## Hf₃Ta₂NbC₆ [P-3m1, trigonal], fixed Ti₃Ta₂NbC₆ cell
r2SCAN results
N(E) within ~0.4 eV of EF: 0.240 states/eV per atom

## MnAsSe₄ [P-1, triclinic]
r2SCAN results
N(E) within ~0.4 eV of EF: 0.307 states/eV per atom
near-EF spin polarization: 11.86 %
largest on-site spin moment: 3.156 μ_B

## Al₃BP₃Sb [Pmm2, orthorhombic]
r2SCAN+D3(BJ) results
N(E) within ~0.4 eV of EF: 0.065 states/eV per atom

## HfW₄VN₆ [P3m1, trigonal], fixed HfTi₄VN₆ cell
TPSS results
N(E) within ~0.4 eV of EF: 0.510 states/eV per atom